| formula | case | theory | remark | thermodynamic charge transition level ε(-1/-2) referenced to the In0.5Ga0.5As valence band maximum [eV] |
|---|---|---|---|---|
| As dangling bond (backed by one As, one Ga and one In) with added F near the interface of Al2O3 on As-terminated In0.5Ga0.5As(001) | depth 0.9 Å in the In0.5Ga0.5As, upper As-terminated (001) face against Al2O3, interface 1 | HSE06 | one site in one model; a lower structure may be missing; the passivant doesn't stay bonded at the defect; the defect moves or rebonds away from this site; this method missed its lab check | 0.35 |